Calculated properties

* gaseous GaMe2(OtBu), name: (tert-butoxo)dimethylgallium: G0W0@ωB97X-D3(BJ)//ωB97X-D3(BJ) (remark: not checked against measurements) binding energy of the occupied level numbered 8 from the HOMO, degenerate sets counted once 13.9 eV, binding energy of the occupied level numbered 9 from the HOMO, degenerate sets counted once 14.2 eV, binding energy of the occupied level numbered 10 from the HOMO, degenerate sets counted once 15.3 eV, binding energy of the occupied level numbered 11 from the HOMO, degenerate sets counted once 15.8 eV, binding energy of the occupied level numbered 12 from the HOMO, degenerate sets counted once 18.1 eV, binding energy of the occupied level numbered 13 from the HOMO, degenerate sets counted once 21.8 eV
* tetragonal TiSrO₃ [I4/mcm, no. 140], molybdenum dopant on a titanium site, charge -1, spin 3/2, about C4h symmetry, nucleus: O with 1 Ti at 1.88 Å, 1 Mo at 2.02 Å and 4 Sr at 2.78 to 2.80 Å, 2.02 Å from the atom with the most spin, mean of 6 alike: r2SCAN on HSE06 geometries (remark: some of the distortion may be the host's own; in a test radical the isotropic part was over 25% off the all-electron value) ¹⁷O Fermi contact term 0.73 MHz, ¹⁷O anisotropic HFCC A_aniso (A∥ = A_iso + 2A_aniso) 0.40 MHz
* monoclinic ZrO2 [P21/c], Pd on Zr's site, net spin 1 μB at charge -3 and 0 μB at charge -4: HISS (remark: it has rearranged away from the named sites; a lower electronic state was found; one vibration describes it poorly; such values missed their lab check) Huang–Rhys factor S for relaxation in charge state -3 from the geometry of charge state -4 89, 1D effective phonon energy ħΩ, charge -3, -3/-4 CCD 20 meV, Huang–Rhys factor S for relaxation in charge state -4 from the geometry of charge state -3 76, 1D effective phonon energy ħΩ, charge -4, -3/-4 CCD 22 meV
* reaction AlH(N(CH3)2)* → AlH* + N(CH3)2* on Al/Cu-terminated θ-CuAl2(101): rev-vdW-DF2 Al-N bond length in the transition state (breaking bond) 2.75 Å, transition-state imaginary-mode wavenumber with immobile slab atoms, sign dropped 94 cm-1, net Bader charge of the adsorbate at the transition state -0.37 e, change in forward activation energy on including zero-point energy -0.04 eV
* in-plane P diffusion along the coincidence interface between Cu(111) and Si-terminated 3C-SiC(111), lattices matched 13:9 by surface cells, in-plane rotation 13.9°, SiC lattice strained to fit by -1.4% and -1.4%: r2SCAN meta-GGA (remark: this method missed its lab check; an idealized interface) energy of substitutional P above the most favourable P configuration there 0.00 eV, energy of the P–vacancy pair on the Cu lattice sites above the P ground-state configuration there 0.83 eV, interstitial or interstitialcy P defect energy, with the most stable P state there as zero 2.11 eV
* Si, pair made of a vacancy and lithium in an interstitial position, charge +1, spin 1, about C3v symmetry, nucleus: Si with 3 Si at 2.32 to 2.35 Å and 1 Li at 2.48 Å, with the most spin, mean of 3 alike: PBEsol on HSE06 geometries local spin population from Voronoi analysis 0.252 electrons
* one H2O molecule on free-standing monolayer h-BN with a triangular 16-atom hole (ten B and six N) whose 12 rim atoms are replaced by O, relaxed defect with distinct sides, one designated upper: RPBE-D3(0) on r2SCAN+rVV10 geometries (remark: r2SCAN+rVV10 missed its lab check on the few such cases measured; partly strain, at r2SCAN+rVV10's lattice constant) transition-state energy above the upper-side physisorption well for passing through the sheet 0.059 eV, activation energy E_a from the in-pore minimum to the highest point of the crossing path 0.047 eV
* polar orthorhombic (Pca21) ZrO2 with Nd on 6.25% of the cation sites and compensating vacancies on 1.56% of the O sites, (001) film at 0% biaxial strain, one quasi-random Zr30Nd2O63 cell, uniform polarization reversal with oxygen crossing the cation planes, through Pbcm: HSE06 on r2SCAN+rVV10 geometries (remark: 4f levels left out) calculated energy band gap (at the transition state) 4.8 eV
* hexagonal La₂O₃ [P-3m1, no. 164], pair made of an aluminum dopant on a lanthanum site and a nitrogen dopant on an oxygen site, charge 0, spin 1/2, on the O site with 6 La at a mean 2.73 Å, about Cs symmetry, nucleus: O with 4 La at 2.36 to 2.48 Å, 4.75 Å from the atom with the most spin: r2SCAN on HSE06 geometries (remark: this charge is never the stable one) ¹⁷O quadrupolar coupling constant C_Q -0.57 MHz, local spin population from Voronoi analysis 0.023 electrons
* reaction MoH2Cp2* → MoHCp2* + H* on Mo(321): optB88-vdW//rev-vdW-DF2 (remark: the same calculation in rev-vdW-DF2 missed its lab check; an adsorbate's ring lies on the surface, and has nearly left its metal; the barrier may be too low, as DFT didn't follow the whole path; it probably has a faster way to split) activation energy (E_a) relative to the adsorbed reactant state 0.16 eV
* GaS homobilayer, both layers in the same orientation, stacked AbbA AbbA, at 4 GPa vertical pressure, sites listed from the bottom up, capitals for anions: r2SCAN+rVV10 (remark: not checked against measurements) energy/enthalpy difference from AbbA BccB stacking 225.62 meV per unit cell, perpendicular distance between facing atomic planes of neighbouring layers 3.346 Å
* amorphous In-Ga-Zn oxide (In:Ga:Zn = 5:1:6), O atom (neighbours In at 2.11 Å (which has 5 O), In at 2.17 Å (5 O), In at 2.20 Å (5 O)), defect-free, quenched sample 6, 1 eV broadening, energy scale calibrated to ZnO's measured peak: r2SCAN with half a core hole (remark: such values missed their lab check; a learned potential made the glass) photon energy at which the O K-edge absorption cross section first reaches 0.25 Mb 530.95 eV, O K-edge XAS centroid (528–548 eV) 538.22 eV, O K-edge XAS peak position (1st of 4 peaks) 532.9 eV, absorption peak position E_peak at the O K edge (peak 2 of 4) 537.0 eV, photon energy at the 3rd of 4 O K-edge absorption maxima 544.2 eV, position of the 4th of 4 absorption peaks at the O K edge 547.2 eV